{"compound": "Pd2Hg", "space_group": "Pnma", "method": "PBEsol", "resistivity at 300 K of a square wire 8 nm wide [μΩ cm]": 9.7}
{"compound": "Be₂W", "space_group": "Fd3̄m, #227", "method": "PBEsol", "resistivity at 300 K of a square wire 8 nm wide [μΩ cm]": 35.8}
{"compound": "SnInNi₃S₂", "space_group": "R3̄m, #166", "method": "PBEsol", "resistivity at 300 K of a square wire 8 nm wide [μΩ cm]": 35.0}
{"compound": "Au₂La", "space_group": "I4/mmm, #139", "method": "PBEsol", "resistivity at 300 K of a square wire 8 nm wide [μΩ cm]": 28.0}
{"compound": "ThSbAs", "space_group": "I4/mmm, #139", "method": "PBEsol", "resistivity at 300 K of a square wire 8 nm wide [μΩ cm]": 30.9}
{"compound": "L21-AlTiNi₂", "method": "PBEsol", "resistivity at 300 K of a square wire 8 nm wide [μΩ cm]": 48.4}
{"compound": "AlPt₂Sr₂", "space_group": "Immm, #71", "method": "PBEsol", "resistivity at 300 K of a square wire 8 nm wide [μΩ cm]": 18.0}
{"compound": "ordered Cs₀.₅Na₀.₅Hg₂", "space_group": "P6/mmm, #191", "method": "PBEsol", "resistivity at 300 K of a square wire 8 nm wide [μΩ cm]": 61.6}
{"compound": "KGa2Al2", "space_group": "I4/mmm", "method": "PBEsol", "resistivity at 300 K of a square wire 8 nm wide [μΩ cm]": 26.1}
{"compound": "NiCuZn", "space_group": "Imm2", "method": "PBEsol", "resistivity at 300 K of a square wire 8 nm wide [μΩ cm]": 9.9}
{"compound": "NiAs-type TiSb", "space_group": "P63/mmc", "method": "PBEsol", "resistivity at 300 K of a square wire 8 nm wide [μΩ cm]": 32.2}
{"compound": "SrPd2Cu3", "space_group": "P6/mmm", "method": "PBEsol", "resistivity at 300 K of a square wire 8 nm wide [μΩ cm]": 21.5}